Computed values

BN (F4̄3m), cobalt-on-boron substitution (CoB), neutral defect with 2 unpaired electrons, concentration 1 × 10²⁰ cm⁻³; r²SCAN + T-matrix and Boltzmann transport (remark: this method missed its lab check; leaves out scattering by the defect's spin or reorientation; rough, as its electronic state depends on the k-points; the force constants are rough); lattice thermal conductivity at 300 K (free paths limited by boundaries to 20 nm): 52.9 W/(m K); lattice thermal conductivity at 300 K (free paths limited by boundaries to 100 nm): 116 W/(m K); lattice thermal conductivity at 300 K (free paths limited by boundaries to 1000 nm): 181 W/(m K)
c-BP, tungsten at an interstitial site (Wᵢ), neutral charge state, defect density 1×10²⁰ cm⁻³; r²SCAN + T-matrix and Boltzmann transport (remark: this method missed its lab check; rough, as a distortion around the defect is nearly unstable; its structure depends on the supercell's size); lattice thermal conductivity at 300 K (with only the defect's force-constant change, as if it had no mass): 88.4 W/(m K)
wurtzite BeO (P63mc), C on Be's site, charge -2, C relaxed off the site, like an interstitial beside a vacancy, no free-carrier scattering, 1e20 defects/cm³, averaged over directions; HSE06 (partly with r²SCAN force constants) + T-matrix and Boltzmann transport (remark: the same calculation in r2SCAN missed its lab check on dopants that give free carriers); lattice thermal conductivity at 300 K (with only the defect's mass change): 371 W/(m K)
beta-Ga₂O₃ (C2/m), zinc at an interstitial site (Znᵢ), defects of charge +2 at 1×10²⁰ cm⁻³, no scattering by free electrons or holes, mean over crystal directions; HSE06 (partly with r²SCAN force constants) + T-matrix and Boltzmann transport (remark: the same calculation in r2SCAN missed its lab check on dopants that give free carriers; the defect's scattering is probably a little low); lattice thermal conductivity at 300 K (free paths limited by boundaries to 20 nm): 4.43 W/(m K); lattice thermal conductivity at 300 K (free paths limited by boundaries to 100 nm): 6.47 W/(m K); lattice thermal conductivity at 300 K (free paths limited by boundaries to 1000 nm): 9.51 W/(m K)
ZnTe (F-43m), Sn on Zn's site, neutral, Sn relaxed off the site, like an interstitial beside a vacancy; HSE06 (partly with r²SCAN force constants) + T-matrix and Boltzmann transport (remark: the same calculation in r2SCAN missed its lab check); lattice thermal conductivity at 300 K (1e17 defects/cm³): 17.9 W/(m K); lattice thermal conductivity at 300 K (1e18 defects/cm³): 17.6 W/(m K); lattice thermal conductivity at 300 K (1e19 defects/cm³): 15.0 W/(m K); lattice thermal conductivity at 300 K (1e20 defects/cm³): 8.02 W/(m K); lattice thermal conductivity at 300 K (1e21 defects/cm³): 2.91 W/(m K)
beta-Si₃N₄ (P6₃/m), zinc-on-silicon substitution (ZnSi), charge q = 0, 2S = 2, n_def = 1×10²⁰ cm⁻³, direction-averaged; PBEsol (partly with r²SCAN force constants) + T-matrix and Boltzmann transport (remark: the same calculation in r2SCAN missed its lab check; leaves out scattering by the defect's spin or reorientation; may not be converged in the phonon mesh; this method makes the pure crystal's conductivity far too high; the force constants are rough; sensitive to a small gap between the defect's levels); lattice thermal conductivity at 300 K (with only the defect's mass change): 111 W/(m K); lattice thermal conductivity at 300 K (with only the defect's force-constant change): 66.0 W/(m K)
4H-SiC (P63mc), Cu on Si's site, 4H polytype, hexagonal (h) Si site, charge -2, 1 unpaired electron, no free-carrier scattering, 1e20 defects/cm³; r²SCAN + T-matrix and Boltzmann transport (remark: this method missed its lab check on dopants that give free carriers; the defect's scattering is probably a little low; leaves out scattering by the defect's spin or reorientation; rough, as its electronic state depends on the k-points; sensitive to a small gap between the defect's levels); lattice thermal conductivity at 300 K (perpendicular to c): 163 W/(m K); lattice thermal conductivity at 300 K (along c): 148 W/(m K)
Ge-I, iodine on a lattice site (IGe), charge state +1, free-carrier scattering neglected, defect concentration 1 × 10²⁰ cm⁻³; PBEsol (partly with r²SCAN force constants) + T-matrix and Boltzmann transport (remark: the same calculation in r2SCAN missed its lab check on dopants that give free carriers; rough, as its electronic state depends on the k-points; the host's gap nearly or wholly closes in this functional; the force constants are rough); lattice thermal conductivity at 300 K (free paths limited by boundaries to 20 nm): 5.20 W/(m K); lattice thermal conductivity at 300 K (free paths limited by boundaries to 100 nm): 8.50 W/(m K); lattice thermal conductivity at 300 K (free paths limited by boundaries to 1000 nm): 12.4 W/(m K)
rutile GeO₂, aluminum at an interstitial site (Alᵢ), defects of charge +3 at 1×10²⁰ cm⁻³, no scattering by free electrons or holes, mean over crystal directions; r²SCAN + T-matrix and Boltzmann transport (remark: this method missed its lab check on dopants that give free carriers; the defect's scattering is probably a little low); lattice thermal conductivity at 300 K (with only the defect's force-constant change, as if it had no mass): 31.2 W/(m K)
c-In₂O₃, manganese-on-indium substitution (MnIn), site In (C2), q = +2, 2 unpaired electrons, free-carrier scattering off, N_def = 1×10²⁰/cm³; HSE06 (partly with r²SCAN force constants) + T-matrix and Boltzmann transport (remark: the same calculation in r2SCAN missed its lab check on dopants that give free carriers; the defect's scattering is probably a little low; leaves out scattering by the defect's spin or reorientation); lattice thermal conductivity at 300 K (free paths limited by boundaries to 20 nm): 3.18 W/(m K); lattice thermal conductivity at 300 K (free paths limited by boundaries to 100 nm): 4.96 W/(m K); lattice thermal conductivity at 300 K (free paths limited by boundaries to 1000 nm): 8.15 W/(m K)
zincblende GaSb (F4̄3m), hydrogen at an interstitial site (Hᵢ), charge state -1, free-carrier scattering neglected, defect concentration 1 × 10²⁰ cm⁻³; PBEsol (partly with r²SCAN force constants) + T-matrix and Boltzmann transport (remark: the same calculation in r2SCAN missed its lab check on dopants that give free carriers; the defect's scattering is probably a little low; from a small supercell, whose images affect the defect strongly; the host's gap nearly or wholly closes in this functional); lattice thermal conductivity at 300 K (free paths limited by boundaries to 20 nm): 3.10 W/(m K); lattice thermal conductivity at 300 K (free paths limited by boundaries to 100 nm): 5.63 W/(m K); lattice thermal conductivity at 300 K (free paths limited by boundaries to 1000 nm): 9.75 W/(m K)
hexagonal GaN, chromium-on-gallium substitution (CrGa), neutral charge state, spin moment 3 μB, orientationally averaged; PBEsol (partly with r²SCAN force constants) + T-matrix and Boltzmann transport (remark: the same calculation in r2SCAN missed its lab check; leaves out scattering by the defect's spin or reorientation; from a small supercell, whose images affect the defect strongly; the force constants are rough; sensitive to a small gap between the defect's levels); lattice thermal conductivity at 300 K (1e17 defects/cm³): 224 W/(m K); lattice thermal conductivity at 300 K (1e18 defects/cm³): 219 W/(m K); lattice thermal conductivity at 300 K (1e19 defects/cm³): 186 W/(m K); lattice thermal conductivity at 300 K (1e20 defects/cm³): 102 W/(m K); lattice thermal conductivity at 300 K (1e21 defects/cm³): 30.8 W/(m K)
w-AlN, arsenic-on-aluminum substitution (AsAl), defect charge -1, spin moment 1 μB, n_def = 1×10²⁰ cm⁻³, scattering by free carriers excluded, direction-averaged; HSE06 (partly with r²SCAN force constants) + T-matrix and Boltzmann transport (remark: the same calculation in r2SCAN missed its lab check on dopants that give free carriers; leaves out scattering by the defect's spin or reorientation; from a small supercell, whose images affect the defect strongly); lattice thermal conductivity at 300 K (with only the defect's mass change): 182 W/(m K)
diamond cubic Si, manganese on a lattice site (MnSi), charge state +1, 2 unpaired electrons, free-carrier scattering neglected; PBEsol (partly with r²SCAN force constants) + T-matrix and Boltzmann transport (remark: the same calculation in r2SCAN missed its lab check on dopants that give free carriers; leaves out scattering by the defect's spin or reorientation; from a small supercell, whose images affect the defect strongly; sensitive to a small gap between the defect's levels); lattice thermal conductivity at 300 K (1e17 defects/cm³): 131 W/(m K); lattice thermal conductivity at 300 K (1e18 defects/cm³): 128 W/(m K); lattice thermal conductivity at 300 K (1e19 defects/cm³): 110 W/(m K); lattice thermal conductivity at 300 K (1e20 defects/cm³): 65.7 W/(m K)
ZnInGaO₄ (R3m), silver-on-gallium substitution (AgGa), 1 × 10²⁰ neutral defects per cm³, ordered configuration, averaged over crystal directions; HSE06 (partly with r²SCAN force constants) + T-matrix and Boltzmann transport (remark: the same calculation in r2SCAN missed its lab check; the real, disordered material conducts heat much less well); lattice thermal conductivity at 300 K (free paths limited by boundaries to 20 nm): 4.97 W/(m K); lattice thermal conductivity at 300 K (free paths limited by boundaries to 100 nm): 8.27 W/(m K); lattice thermal conductivity at 300 K (free paths limited by boundaries to 1000 nm): 13.7 W/(m K)
zincblende GeSi, cobalt-on-germanium substitution (CoGe), ordered structure, neutral charge state with 1 unpaired electron, defect concentration 1×10²⁰ cm⁻³; r²SCAN + T-matrix and Boltzmann transport (remark: this method missed its lab check; leaves out scattering by the defect's spin or reorientation; rough, as its electronic state depends on the k-points; the real, disordered material conducts heat much less well); lattice thermal conductivity at 300 K (free paths limited by boundaries to 20 nm): 7.63 W/(m K); lattice thermal conductivity at 300 K (free paths limited by boundaries to 100 nm): 14.8 W/(m K); lattice thermal conductivity at 300 K (free paths limited by boundaries to 1000 nm): 22.2 W/(m K)
zincblende AlP, zinc at an interstitial site (Znᵢ), charge state +2, free-carrier scattering neglected, defect concentration 1 × 10²⁰ cm⁻³; PBEsol (partly with r²SCAN force constants) + T-matrix and Boltzmann transport (remark: the same calculation in r2SCAN missed its lab check on dopants that give free carriers; the defect's scattering is probably a little low); lattice thermal conductivity at 300 K (free paths limited by boundaries to 20 nm): 8.45 W/(m K); lattice thermal conductivity at 300 K (free paths limited by boundaries to 100 nm): 15.2 W/(m K); lattice thermal conductivity at 300 K (free paths limited by boundaries to 1000 nm): 24.8 W/(m K)
monoclinic HfO₂ (P2₁/c), manganese-on-hafnium substitution (MnHf), orientation-averaged, defect charge -2, spin moment 5 μB, concentration 1·10²⁰ cm⁻³, neglecting scattering by free electrons and holes; HSE06 (partly with r²SCAN force constants) + T-matrix and Boltzmann transport (remark: the same calculation in r2SCAN missed its lab check on dopants that give free carriers; the defect's scattering is probably a little low; leaves out scattering by the defect's spin or reorientation; the host's anharmonic force constants fit less well than usual); lattice thermal conductivity at 300 K (with only the defect's force-constant change): 10.6 W/(m K)
ZB InAs, manganese-on-indium substitution (MnIn), charge state -1, 5 unpaired electrons, free-carrier scattering neglected, defect concentration 1 × 10²⁰ cm⁻³; PBEsol (partly with r²SCAN force constants) + T-matrix and Boltzmann transport (remark: the same calculation in r2SCAN missed its lab check on dopants that give free carriers; the defect's scattering is probably a little low; leaves out scattering by the defect's spin or reorientation; the change in the bonds probably reaches beyond the atoms calculated; the host's gap nearly or wholly closes in this functional); lattice thermal conductivity at 300 K (with only the defect's force-constant change): 16.2 W/(m K)
rocksalt MgO, palladium-on-magnesium substitution (PdMg), charge state +2, free-carrier scattering neglected, defect concentration 1 × 10²⁰ cm⁻³; r²SCAN + T-matrix and Boltzmann transport (remark: this method missed its lab check on dopants that give free carriers); lattice thermal conductivity at 300 K (with only the defect's mass change): 44.0 W/(m K)
AlSb (F4̄3m), zinc at an interstitial site (Znᵢ), neutral charge state, defect density 1×10²⁰ cm⁻³; PBEsol (partly with r²SCAN force constants) + T-matrix and Boltzmann transport (remark: the same calculation in r2SCAN missed its lab check); lattice thermal conductivity at 300 K (with only the defect's force-constant change, as if it had no mass): 23.4 W/(m K)
carbon (Fd-3m), substitutional erbium atom, q = +1, no scattering by free electrons or holes; r²SCAN + T-matrix and Boltzmann transport (remark: this method missed its lab check on dopants that give free carriers; may not be converged in the phonon mesh; rough, as its electronic state depends on the k-points; its structure depends on the supercell's size); lattice thermal conductivity at 300 K (1e17 defects/cm³): 2300 W/(m K); lattice thermal conductivity at 300 K (1e18 defects/cm³): 2050 W/(m K); lattice thermal conductivity at 300 K (1e19 defects/cm³): 1170 W/(m K); lattice thermal conductivity at 300 K (1e20 defects/cm³): 292 W/(m K)
wurtzite ZnO (P6₃mc), cerium-on-zinc substitution (CeZn), direction-averaged, defect charge +2, carrier-phonon scattering not included; PBEsol (partly with r²SCAN force constants) + T-matrix and Boltzmann transport (remark: the same calculation in r2SCAN missed its lab check on dopants that give free carriers; the defect's scattering is probably a little low); lattice thermal conductivity at 300 K (1e17 defects/cm³): 46.2 W/(m K); lattice thermal conductivity at 300 K (1e18 defects/cm³): 45.1 W/(m K); lattice thermal conductivity at 300 K (1e19 defects/cm³): 38.3 W/(m K); lattice thermal conductivity at 300 K (1e20 defects/cm³): 21.8 W/(m K); lattice thermal conductivity at 300 K (1e21 defects/cm³): 7.30 W/(m K)
ZB InP, carbon-on-indium substitution (CIn), 1×10²⁰ cm⁻³ defects in the -1 charge state, C displaced from the lattice site on relaxation, without phonon–carrier scattering; PBEsol (partly with r²SCAN force constants) + T-matrix and Boltzmann transport (remark: the same calculation in r2SCAN missed its lab check on dopants that give free carriers; rough, as its electronic state depends on the k-points; the force constants are rough); lattice thermal conductivity at 300 K (with only the defect's mass change): 28.8 W/(m K)